With DD-r2SCAN, we obtain for a vacancy of O next to a vacancy of O in alpha-Al2O3 (space group R-3c) (net spin 0 μB at charge 0 and 1 μB at charge -1) (remark: such values missed their lab check) an E_em for electron capture at q = 0 (vertical, if radiative) of 0.75 eV, an E_opt (vertical), electron photoionization to the conduction band from charge -1 of 3.25 eV, a vertical optical emission energy, defect to valence band, charge -1 before capture of 6.90 eV and a vertical photoionisation energy for hole release from charge state 0 of 9.40 eV.